DFT results

| crystal | space group | case | method | remark | formation energy E_f [eV] |
|---|---|---|---|---|---|
| Sr3Ir4Sn4 | I-42m | neutral antisite Ir on the Sn sublattice, 33-atom cell, μi = μi(pure element) | PET-OMat-S (machine-learned potential) | - | 1.65 |
| CrGa2AlO6 | R3 | neutral antisite Al on the Cr sublattice, 40-atom cell, μi = μi(pure element) | DFT-HSE06 | doubtful: it includes the strain energy of another functional's geometry | -2.01 |